Computed values

cubic magnesium phosphide (110)/cubic carbon(110) / r2SCAN+rVV10 with HSE06 band edges / VBO (Mg₃P₂ relative to C): -0.46 eV / CBO (Mg₃P₂ relative to C): -3.54 eV
orthorhombic IrGe(001)/hexagonal zinc oxide (11-20) / r2SCAN+rVV10 / smallest cross-interface atomic separation: 1.85 Å / interface dipole potential: -0.13 eV
tetragonal yttrium disilicide (001)/tetragonal CdZnTe₂(001) [zincblende (100)] / r2SCAN+rVV10 / smallest cross-interface atomic separation: 2.42 Å / interface dipole potential: -0.17 eV
monoclinic HZO(001)/cubic iron(110) / r2SCAN+rVV10 (remark: an idealized interface; this method failed its lab check) / inverse interfacial capacitance density in the optical limit: -1.0 m²/F / interface contribution to EOT (frozen ions): -0.4 Å
hexagonal titanium(0001)/rhombohedral boron subphosphide (0001) / r2SCAN+rVV10 / smallest cross-interface atomic separation: 2.32 Å / interface dipole potential: -0.23 eV
rhombohedral PdCoO₂(01-12)/hexagonal zinc oxide (10-10) / r2SCAN+rVV10 / smallest cross-interface atomic separation: 1.96 Å / interface dipole potential: -0.06 eV
cubic silver(111)/rhombohedral calcium carbonate (10-11) / r2SCAN+rVV10 (remark: this method failed a lab check: work of separation) / work of separation per unit area: 0.43 J/m²
niobium diboride/O-terminated diamond(111) interface / r2SCAN meta-GGA / interface energy per unit area: -5.03 J/m²
a-In₀.₆Zn₀.₄O₁.₃/gallium nitride heterojunction / r2SCAN with hybrid band edges (remark: a learned potential made the glass; this method failed a lab check: barrier for electrons) / CBO (In₀.₆Zn₀.₄O₁.₃ relative to GaN): -1.506 eV
orthorhombic Ru₄Si₃(001)/tetragonal magnesium germanium phosphide (110) stack / r2SCAN+rVV10 with HSE06 band edges (remark: this method failed a lab check: a barrier's change between two metals on one substrate) / Schottky barrier to the conduction band: 0.79 eV / Schottky barrier to the valence band: 1.29 eV
AlₓGa₁₋ₓP (x = 0.75)/InₓGa₁₋ₓP (x = 0.25) (substrate: In₀.₂₅Ga₀.₇₅P(001)) / HSE06 with spin–orbit coupling / CBO (In₀.₂₅Ga₀.₇₅P relative to Al₀.₇₅Ga₀.₂₅P): 0.501 eV / VBO (Al₀.₇₅Ga₀.₂₅P relative to In₀.₂₅Ga₀.₇₅P): -0.378 eV / theoretical band gap Eg of Al₀.₇₅Ga₀.₂₅P: 2.058 eV / theoretical band gap Eg of In₀.₂₅Ga₀.₇₅P: 2.181 eV
In₀.₆₂₅Ga₀.₃₇₅As₀.₀₆₂₅P₀.₉₃₇₅/In₀.₁₂₅Al₀.₄₃₇₅Ga₀.₄₃₇₅P (substrate: AlAs₀.₅₆₂₅P₀.₄₃₇₅(001)) / HSE06 with spin–orbit coupling / CBO (In₀.₁₂₅Al₀.₄₃₇₅Ga₀.₄₃₇₅P relative to In₀.₆₂₅Ga₀.₃₇₅As₀.₀₆₂₅P₀.₉₃₇₅): 0.003 eV / VBO (In₀.₆₂₅Ga₀.₃₇₅As₀.₀₆₂₅P₀.₉₃₇₅ relative to In₀.₁₂₅Al₀.₄₃₇₅Ga₀.₄₃₇₅P): 0.338 eV / theoretical band gap Eg of In₀.₆₂₅Ga₀.₃₇₅As₀.₀₆₂₅P₀.₉₃₇₅: 1.703 eV / theoretical band gap Eg of In₀.₁₂₅Al₀.₄₃₇₅Ga₀.₄₃₇₅P: 2.044 eV
a-Al₂Hf₂O₇/germanium heterojunction / r2SCAN meta-GGA (remark: a learned potential made the glass; this method failed its lab check) / dielectric film density: 6.537 g/cc / insulator ε∞: 3.517
vanadium(110) on an yttrium fluoride (010) substrate / r2SCAN+rVV10 / interfacial distance: 2.14 Å
V₃Sn/silicon(111) interface / r2SCAN meta-GGA / interface energy per unit area: 0.07 J/m²
a-Mg₀.₆Ca₀.₄O/4H-SiC heterojunction / r2SCAN with hybrid band edges (remark: a learned potential made the glass) / VBO (4H-SiC relative to Mg0.6Ca0.4O): 2.737 eV
rhombohedral RbErO₂(0001)/orthorhombic lanthanum yttrium oxide (110) / r2SCAN+rVV10 with HSE06 band edges (remark: 4f levels left out) / VBO (RbErO₂ relative to LaYO₃): 1.90 eV / CBO (RbErO₂ relative to LaYO₃): 0.63 eV
Er₅Si₃/silicon(001) interface, with segregated Se / r2SCAN with HSE06 band edges (remark: this method failed its lab check; 4f levels left out) / Schottky barrier to the conduction band: 0.30 eV / Schottky barrier to the valence band: 0.82 eV
LaPt₂/InGaP₂(110) interface / r2SCAN with HSE06 band edges (remark: this method failed its lab check) / Schottky barrier to the conduction band: 0.79 eV / Schottky barrier to the valence band: 0.94 eV
In0.125Ga0.875Sb/Al0.625Ga0.375Sb on GaSb(001) / HSE06 with spin–orbit coupling / CBO (Al₀.₆₂₅Ga₀.₃₇₅Sb relative to In₀.₁₂₅Ga₀.₈₇₅Sb): 0.535 eV / VBO (In₀.₁₂₅Ga₀.₈₇₅Sb relative to Al₀.₆₂₅Ga₀.₃₇₅Sb): 0.314 eV / theoretical band gap Eg of In₀.₁₂₅Ga₀.₈₇₅Sb: 0.453 eV / theoretical band gap Eg of Al₀.₆₂₅Ga₀.₃₇₅Sb: 1.302 eV
cubic cobalt chromite (110)/orthorhombic lanthanum scandate (001) / r2SCAN+rVV10 / work of separation per unit area: 2.89 J/m² / smallest cross-interface atomic separation: 1.88 Å / interface dipole potential: 0.66 eV
Al0.375Ga0.625As/Al0.9375Ga0.0625As on Al0.375Ga0.625As(001) / HSE06 with spin–orbit coupling / CBO (Al₀.₉₃₇₅Ga₀.₀₆₂₅As relative to Al₀.₃₇₅Ga₀.₆₂₅As): -0.158 eV / VBO (Al₀.₃₇₅Ga₀.₆₂₅As relative to Al₀.₉₃₇₅Ga₀.₀₆₂₅As): 0.327 eV / theoretical band gap Eg of Al₀.₃₇₅Ga₀.₆₂₅As: 1.807 eV / theoretical band gap Eg of Al₀.₉₃₇₅Ga₀.₀₆₂₅As: 1.976 eV
cubic yttrium antimonide (100)/triclinic HZO(110) [baddeleyite (110)] / r2SCAN+rVV10 / smallest cross-interface atomic separation: 2.24 Å / interface dipole potential: 1.33 eV
CdS₁₋ₓSeₓ (x = 0.1875)/Hg₀.₂₅Mg₀.₇₅S₀.₉₃₇₅Te₀.₀₆₂₅ (substrate: InP(001)) / HSE06 with spin–orbit coupling / CBO (Hg₀.₂₅Mg₀.₇₅S₀.₉₃₇₅Te₀.₀₆₂₅ relative to CdS₀.₈₁₂₅Se₀.₁₈₇₅): 0.484 eV / VBO (CdS₀.₈₁₂₅Se₀.₁₈₇₅ relative to Hg₀.₂₅Mg₀.₇₅S₀.₉₃₇₅Te₀.₀₆₂₅): 0.039 eV / theoretical band gap Eg of CdS₀.₈₁₂₅Se₀.₁₈₇₅: 1.905 eV / theoretical band gap Eg of Hg₀.₂₅Mg₀.₇₅S₀.₉₃₇₅Te₀.₀₆₂₅: 2.428 eV